1. Rb4Au3Br (Im-3m), temperature: 300, carriers: holes, doping: 19: r2SCAN AMSET hole mobility along the second-best axis at 300 K 33 cm²/(V s), Fröhlich scattering fraction for holes in the impurity-free crystal at 300 K 100 %, 1/τ_POP (holes, pure crystal, 300 K) 173.6 per ps, AMSET carrier mobility at a p-type doping level of 10¹⁹ cm⁻³ and T = 300 K 90 cm²/(V s), electrical conductivity σ computed with AMSET for 10¹⁹ cm⁻³ hole doping at 300 K 144 S/cm, (S²σ)_max for hole doping along the highest-PF axis (AMSET, T = 300 K) 3.3 μW/(cm K²)
2. CdCu2P8 (P21/c), temperature: 300, carriers: holes, doping: 19: r2SCAN AMSET hole mobility along the second-best axis at 300 K 46 cm²/(V s), Fröhlich scattering fraction for holes in the impurity-free crystal at 300 K 94 %, 1/τ_POP (holes, pure crystal, 300 K) 59.3 per ps, AMSET carrier mobility at a p-type doping level of 10¹⁹ cm⁻³ and T = 300 K 35 cm²/(V s), electrical conductivity σ computed with AMSET for 10¹⁹ cm⁻³ hole doping at 300 K 55 S/cm, (S²σ)_max for hole doping along the highest-PF axis (AMSET, T = 300 K) 20.1 μW/(cm K²)